We ran GGA-PBEsol on Te-site vanadium in a sheet of Te<sub>2</sub>SeO<sub>7</sub> (1 in 8) and found that its electron affinity is 5.84 eV. We ran GGA-PBEsol on RbK2SnSb3 (Cm, no. 8) and found that its lattice constant a is 17.61 Å, its lattice constant b is 4.322 Å, its lattice constant c is 7.071 Å, its density is 4.021 g/cm³, its mean distance to the nearest neighbour is 3.180 Å and its β of the conventional cell is 96.33 °. When a neutral Pd antisite on the Pt site in RhPtPdSn (Pmmm, No. 47) (32-atom cell, from the pure elements) is calculated with r2SCAN+SOC (remark: doubtful: it includes the strain energy of another functional's geometry), the defect formation energy is -0.01 eV. When the (0 0 1) Ag<sub>2</sub>Te<sub>3</sub> surface (Immm, No. 71) (14.9 Å film) is calculated with MS-B86bl, the theoretical band gap is 0.00 eV. We ran r²SCAN on the (0 1 0) facet of cobalt phosphosulphide (CoPS) (Pmn2<sub>1</sub>, No. 31) (17.5 Å film) and found that its surface energy is 1.63 J/m2. When Li<sub>2</sub>SiS<sub>3</sub> (Cc, No. 9) is calculated with GGA-PBEsol, the volume is 19.1 Å³/atom. We ran GGA-PBEsol on the (1 0 1) CsRh<sub>2</sub>As<sub>2</sub> surface (I4/mmm, No. 139) (11.5 Å film) and found that its surface energy is 0.91 J/m2. We ran GGA-PBEsol on Mg5ZnS5Se (R3) and found that its volume is 22.5 Å³/atom.